First-principles data

α-quartz SiO2(0001) with 9.7 geminal silanols per nm², W atom (in C12H31N4W; bonded to 4 N, and to O of the surface) of reacted W(NtBu)2(NMe2)2 (turned into C12H31N4W (with H from the slab, on O)), coverage 0.70 per nm² / r²SCAN+rVV10 (remark: other products may be lower) / d_min(W–N): 1.76 Å / largest bonded W–N distance: 2.30 Å / adsorbate–substrate bond distance d(W–O): 2.12 Å / height h above the top non-H atom of the adsorbate-free slab: 2.4 Å